Crystal & Symmetry & Case & experimental value & Functional & Remark & Result \\
\hline
HfZrTi$_{2}$Si$_{8}$ & Amm2, #38 & - & - & GGA-PBEsol & - & Θ$_{D}$ (elastic) 594.2 K \\
mercurous iodide & P6$_{3}$mc, #186 & - & Hg2I2 (I4/mmm): formation enthalpy -121.3 kJ/mol (298 K) & r²SCAN+D3(BJ) & - & formation energy -0.16 eV per atom \\
WS2 & - & sheet, +2% biaxial strain in its plane & - & SevenNet-0+D3(BJ) (machine-learned potential) & - & strain energy 12.20 meV/atom; average in-plane stress σ$_{2D}$ (+ tensile, − compressive) 3.265 N/m \\
RbAgO & I4/mmm, #139 & (001) plane strained biaxially by -1% & - & GGA-PBEsol & doubtful & hole effective mass m$_{h}$* harmonically averaged over directions 3.485 m₀ \\
MgHgSe$_{2}$ & R3m, #160 & (10$\bar{1}$0) plane strained biaxially by -2% & - & LDA & - & strain energy 4.561 meV/atom; ⟨σ$_{∥}$⟩ (tension positive) -1.327 GPa \\
Cu$_{3}$Se$_{2}$Te & P3m1, #156 & (0001) plane strained biaxially by +1% & - & GGA-PBEsol & - & lattice parameter a 4.009 Å; cell parameter along the c axis 17.78 Å; calculated density 6.390 g/cm³; nearest-neighbor distance averaged over all atoms 2.434 Å; shortest Cu nearest-neighbour distance 2.371 Å; maximum distance from Cu to its first-shell neighbors 2.716 Å \\
MoSeTe & - & 2D sheet, both in-plane lattice constants changed by +3% & - & GGA-PBE & - & lowest zone-center optical phonon frequency (negative if imaginary) 130.7 cm⁻¹ \\
BiTaC$_{2}$ & P6$_{3}$mc, #186 & - & - & r²SCAN+D3(BJ) & - & hole effective mass m$_{h}$* harmonically averaged over directions 0.472 m₀ \\